First-principles data

[PBEsol] Sb₆S₄Te₅, two-dimensional (2D) nanosheet: lattice constant a = 4.079 Å, lattice constant b = 10.79 Å, height between the outermost atoms = 7.318 Å
[HISS] stannite Cu₂ZnGeS₄ (#121), C_Zn, 1 out of 5 (remark: doubtful): calculated widest gap near the Fermi level = 1.107 eV; vs measured: undoped Cu2ZnGeS4 (stannite, I-42m): band gap = 2.25 eV (300 K, direct)
[PBEsol] Co₅Ni₄CuAg₂ (#8): volume = 11.6 Å³/atom
[ωB97X] KAg₃ZrSe₄ (#215), Cd_Ag, 8.33% Cd-doped (remark: doubtful): net spin moment of the cell = 1 μB, largest spin moment on one atom = 0.105 μB
[PBEsol] TlYbS₂ (#166), neutral Va_S, 28-atom cell, μ_i = μ_i(pure element): defect formation energy = 0.86 eV
[r2SCAN+rVV10] CsPbTlBr₆ (#149), (11-20) facet, 7.5-Å-thick slab: calculated smallest direct gap = 2.228 eV
[PBEsol] Fe₄Co₇Pt₃ (#99): density of states within about 0.4 eV of the Fermi level = 0.917 states/eV per atom, spin polarisation near the Fermi level = -49.01 %, largest spin moment on one atom = 2.734 μB
[BEEF-vdW] Ga6Al2N5P3 (Cm), neutral Cu interstitial, 32-atom cell, from the pure elements (remark: doubtful: it includes the strain energy of another functional's geometry): defect formation energy = 2.90 eV
[PBEsol] Rh₄As₄Te₃Se (#146) (remark: doubtful): mean electronic relative permittivity = 24.43, long-wavelength refractive index (mean over directions) = 4.942
[PET-MAD-S 1.6 (machine-learned potential)] KRbCd₂F₆ (#225): bulk modulus = 65 GPa
[EAM (force field)] NiAg₂Cu₄ (#160), (11-20) facet, 5.3-Å-thick slab: surface energy = 1.38 J/m2
[MACE-MPA-0 (machine-learned potential)] NaBa3RuO6 (R-3c), Y substituting for Ba, 1 in 12 (remark: not the ground state): substitution energy = -1.68 eV